Computed values

compound  space group  case  functional  result
hexagonal Ti4Al3  P6/mmm, hexagonal  -  LDA  average DOS within approximately ±0.2 eV of the Fermi level 0.604 states/eV per atom
rhombohedral CaNiF6  R-3, rhombohedral  [1-100] axis strained by +4.5%, remaining dimensions unchanged  r2SCAN+rVV10  computed direct gap E_g,dir 2.337 eV
hexagonal CrN2  P-6m2, hexagonal  -  WC  formation energy from the elements -0.53 eV atom⁻¹
rhombohedral Sn3SSe5  R3, rhombohedral  -  MACE-MPA-0+D3(BJ) (machine-learned potential)  C44 9.12 GPa; isotropic Poisson ratio (VRH) 0.242